| Crystal | System | Theory | Remark | ΔG(TS2) vs. separated reactants (Ge–O forming, Ge–Ge and O–O breaking, 25 °C) [kJ/mol] |
|---|---|---|---|---|
| Ge cluster model Ge(OH)2F-GeH3 undergoing Ge-Ge oxidation by HO2⁻ in water | stepwise oxidation mechanism, 3 additional explicit waters, etchant concentration 1 mol/L | ωB97M-V/SMD//B3LYP-D4 | this method missed its lab check; probably too high, as this functional overestimates saddles with a long O-O bond | 60.2 |